First-principles data

ordered In0.5Ga0.5Se0.5Te0.5 (P3m1), silicon incorporated on the gallium sublattice (Si(Ga)) (next to 1 In and 3 Te), 1 of 8 replaced by PBE+D3(BJ) → energy of substitution 1.39 eV
Hf2 O8 Sn1 Ti1 (P2), nitrogen incorporated on the oxygen sublattice (N(O)) (site 4 of 4), 1 of 32 replaced by PBE → energy of substitution 5.17 eV
Al2 C4 Mo3 Ti3 (P3m1), tungsten incorporated on the molybdenum sublattice (W(Mo)) (site 3 of 3), 1 of 12 replaced by PBE → energy of substitution 0.21 eV
Ge1 S1 Se1, iodine incorporated on the selenium sublattice (I(Se)) in a sheet, 1 of 12 replaced by SevenNet-l3i5 (machine-learned potential) → energy of substitution -0.38 eV
Nb3B2 (P4/mbm), W substituting for Nb (6-fold site), 1 in 18 by SevenNet-l3i5 (machine-learned potential) → energy of substitution 0.70 eV
tetradymite-type Bi2Se2Te, antimony incorporated on the tellurium sublattice (Sb(Te)), 1 of 7 replaced by PBE+D3(BJ) → energy of substitution 1.26 eV
Al1 In1 S3 (R32), zinc incorporated on the aluminum sublattice (Zn(Al)), 1 of 6 replaced by SevenNet-0 (machine-learned potential) → energy of substitution 1.50 eV
Al1 Ga1 O3 (R3c), silicon incorporated on the gallium sublattice (Si(Ga)), 1 of 8 replaced by MACE-MPA-0 (machine-learned potential) → energy of substitution -1.22 eV